First-principles data

GaGeSb2 (space group R-3m) was studied in LAK, where its N(E) within ~0.2 eV of E$_F$ equals 0.503 states/eV per atom and its mean Fermi velocity ⟨v$_F$⟩ equals 11.01 10⁵ m/s.
InIr$_2$Zr (space group P4/mmm, #123) was studied in HSE06, where its N(E) within ~0.2 eV of E$_F$ equals 0.261 states/eV per atom, its isotropic shear modulus μ (Hill approximation) equals 92.96 GPa, its Hill-averaged Young's modulus equals 243.7 GPa, its c$_{11}$ equals 303.7 GPa, its c$_{12}$ equals 160.9 GPa and its c$_{13}$ equals 162.4 GPa.
Within PBEsol, NbMoPd (space group P4/nmm) (+2% biaxial strain in the (001) plane) is found to have a N(E) within ~0.2 eV of E$_F$ of 0.730 states/eV per atom, a total energy per atom referenced to zero strain of 13.31 meV/atom and a mean biaxial stress (tension positive) of 6.761 GPa.
Ti$_3$CN$_2$ (space group Cm, #8) was studied in r2SCAN, where its N(E) within ~0.2 eV of E$_F$ equals 0.738 states/eV per atom, its directionally averaged bare plasma frequency equals 3.006 eV and its direction-averaged ρλ equals 13.82 10⁻¹⁶ Ω m².
Within LDA, MoRu$_2$TiN$_4$ (space group P3m1, #156) is found to have a N(E) within ~0.2 eV of E$_F$ of 0.731 states/eV per atom.
SrZnInGa2 (space group Imm2) was studied in HISS, where its N(E) within ~0.2 eV of E$_F$ equals 0.202 states/eV per atom.
Ta$_2$Se (space group P4/nmm, #129) was studied in SCAN+rVV10, where its N(E) within ~0.2 eV of E$_F$ equals 0.604 states/eV per atom.
Within MS1, Pt2Zn2Ga (space group P-3m1) is found to have a N(E) within ~0.2 eV of E$_F$ of 0.422 states/eV per atom.
Ga$_4$PtAu$_3$ (space group P4/mmm, #123) was studied in HSE06, where its N(E) within ~0.2 eV of E$_F$ equals 0.236 states/eV per atom.
Mo$_4$Si$_2$CN (space group P$\bar{3}$m1, #164) was studied in r2SCAN+SOC, where its N(E) within ~0.2 eV of E$_F$ equals 0.795 states/eV per atom.
Within PBEsol, TaNb3C2N2 (space group P-6m2) is found to have a N(E) within ~0.2 eV of E$_F$ of 0.404 states/eV per atom, an isotropic shear modulus μ (Hill approximation) of 169.1 GPa, a Hill-averaged Young's modulus of 433.2 GPa, a c$_{11}$ of 589.9 GPa, a c$_{12}$ of 203.7 GPa and a c$_{13}$ of 185.2 GPa.
Within PBEsol, AlGaCuHf (space group Pmmm, #47) is found to have a N(E) within ~0.2 eV of E$_F$ of 0.331 states/eV per atom, a mean Fermi velocity ⟨v$_F$⟩ of 6.430 10⁵ m/s, an isotropic shear modulus μ (Hill approximation) of 76.51 GPa, a Hill-averaged Young's modulus of 191.3 GPa, a directionally averaged bare plasma frequency of 5.167 eV and a direction-averaged ρλ of 13.86 10⁻¹⁶ Ω m².
PbZnCu$_2$S$_4$ (space group I$\bar{4}$2m, #121) was studied in PBEsol, where its N(E) within ~0.2 eV of E$_F$ equals 0.287 states/eV per atom, its isotropic shear modulus μ (Hill approximation) equals 24.53 GPa, its Hill-averaged Young's modulus equals 66.17 GPa, its c$_{11}$ equals 93.29 GPa, its c$_{12}$ equals 61.82 GPa and its c$_{13}$ equals 63.66 GPa.
InIr$_5$ (space group P$\bar{6}$2m, #189) (in the unit cell of Pt$_5$In) was studied in r2SCAN, where its N(E) within ~0.2 eV of E$_F$ equals 0.888 states/eV per atom, its directionally averaged bare plasma frequency equals 3.904 eV, its in-plane Drude plasma frequency equals 3.238 eV, its Drude plasma energy ħω_p along the c axis equals 4.975 eV, its direction-averaged ρλ equals 12.86 10⁻¹⁶ Ω m² and its ρ$_{0λ}$ within the basal plane equals 17.57 10⁻¹⁶ Ω m².
Within SCAN+rVV10, CdInYLa (space group F$\bar{4}$3m, #216) is found to have a N(E) within ~0.2 eV of E$_F$ of 0.808 states/eV per atom and a mean Fermi velocity ⟨v$_F$⟩ of 3.257 10⁵ m/s.
Within r2SCAN, Ca2Co3Zn (space group R-3m) is found to have a N(E) within ~0.2 eV of E$_F$ of 0.467 states/eV per atom, a spin polarization ratio near the Fermi energy of -24.50 % and a highest spin moment of any atom of 1.607 μ_B.
GaCu$_3$Ti$_2$ (space group P4/mmm, #123) (in the unit cell of Ti$_2$Ru$_3$Ga) was studied in r2SCAN+SOC (remark: doubtful), where its N(E) within ~0.2 eV of E$_F$ equals 0.484 states/eV per atom.
Within LDA, Lu$_3$MgO (space group Pm$\bar{3}$m, #221) (in the unit cell of MgLa$_3$O) is found to have a N(E) within ~0.2 eV of E$_F$ of 0.782 states/eV per atom.
Within r2SCAN, PdPtCa$_4$ (space group C2/m, #12) is found to have a N(E) within ~0.2 eV of E$_F$ of 0.406 states/eV per atom, an isotropic shear modulus μ (Hill approximation) of 7.56 GPa, a Hill-averaged Young's modulus of 20.42 GPa, a Poisson's ratio (Voigt–Reuss–Hill average) of 0.350, a polycrystalline longitudinal sound velocity of 2.888 km s⁻¹ and a v$_t$ (polycrystal) of 1.386 km s⁻¹.
Within vdW-DF2, T′-La2CuO4 (space group I4/mmm) is found to have a N(E) within ~0.2 eV of E$_F$ of 0.290 states/eV per atom.
Within MGGAC, Fe$_2$W (space group Fd$\bar{3}$m, #227) is found to have a N(E) within ~0.2 eV of E$_F$ of 0.803 states/eV per atom, a spin polarization ratio near the Fermi energy of 25.81 % and a highest spin moment of any atom of 2.692 μ_B.
NiV$_2$Si (space group P4/mmm, #123) was studied in r2SCAN, where its N(E) within ~0.2 eV of E$_F$ equals 0.775 states/eV per atom and its mean Fermi velocity ⟨v$_F$⟩ equals 3.226 10⁵ m/s.
Ag$_2$Li$_4$La (space group I4/mmm, #139) was studied in vdW-DF-C09, where its N(E) within ~0.2 eV of E$_F$ equals 0.594 states/eV per atom.
Within TM, Ru$_2$NbGe (space group Fm$\bar{3}$m, #225) is found to have a N(E) within ~0.2 eV of E$_F$ of 1.454 states/eV per atom and a mean Fermi velocity ⟨v$_F$⟩ of 1.829 10⁵ m/s.